DFT results

With r2SCAN with a full core hole, we obtain for an O atom (neighbours Ga at 1.88 Å (which has 4 O), Zn at 1.97 Å (4 O), In at 2.06 Å (4 O); 2.78 Å from the defect) at an O vacancy (charge +2; the missing O was bonded to 3 In and 1 Ga; nearest metals Ga at 2.1 Å, In at 2.3 Å, In at 2.4 Å, In at 2.5 Å and Zn at 3.1 Å) in amorphous InGaZnO4 (remark: such values missed their lab check; a learned potential made the glass; includes a lasting rearrangement of the glass) a defect-induced shift of the same atom's O K-edge onset of -0.21 eV and a change in oxygen K-edge X-ray absorption centroid energy from that of the same atom without the defect of 0.11 eV.